β-Si3N4 in P63/m, interstitial Si, charge -1, spin 1/2, about Cs symmetry, nucleus: N with 3 Si at 1.74 to 1.76 Å, 3.07 Å from the atom with the most spin, mean of 2 alike by hybrid DFT (HSE06) => net p spin on the atom (in its PAW sphere) 0.009 electrons
Sn(OH)₃-OSn(OH)₃ in an aqueous medium, initial state, bond at the dash not yet attacked by B3LYP-D4/C-PCM => Sn-O distance (bond to the leaving group) 1.967 Å